Task: estimate the r²SCAN result for Cd4Mg2Se5Te (space group No. 156).
Answer: volume per atom 29.1 Å³ per atom

Task: estimate the GGA-PBEsol result for CuNiZn (space group No. 74).
Answer: electronic density of states near the Fermi level (within about 0.2 eV) 0.568 states/eV per atom, shear modulus (VRH average) 47.70 GPa, Hill Young's modulus EH 129.5 GPa, intraband plasma frequency ωp (isotropic average) 5.699 eV, ⟨ρλ⟩ (orientational average) 8.095 10⁻¹⁶ Ω m² and Hill-averaged Poisson ratio 0.358

Q: What does WC give for ZnSe (space group P63/mmc)?
A: The electronic density of states near the Fermi level (within about 0.2 eV) is 0.121 states/eV per atom.

Q: What does r²SCAN give for Ag2Cu2TiS4 (space group I-42m)?
A: The a is 5.528 Å, the cell length c is 11.69 Å, the calculated density is 4.825 g/cm^3 and the ⟨dNN⟩ is 2.358 Å.

Task: estimate the AM05 result for Ca2Ni2Rh (space group No. 71).
Answer: volume per atom 18.0 Å³ per atom

Q: What does MACE-MPA-0 (machine-learned potential) give for B2Co2La (space group No. 139) (-3% biaxial strain in (001), no Poisson relaxation) (remark: without LO-TO splitting)?
A: The ω_max(Γ) is 583 1/cm.

Task: estimate the HSE result for In2N7Sc3Y2 (space group No. 160) (-3% (0001) biaxial strain).
Answer: theoretical lowest direct bandgap 2.025 eV, elastic strain energy 33.66 meV atom⁻¹ and mean biaxial stress (tension positive) -15.02 GPa

Task: estimate the PBEsol+D3 result for In4Al4NAs7 (space group R3m) (remark: doubtful: it includes the strain energy of another functional's geometry).
Answer: E_form -0.29 eV atom⁻¹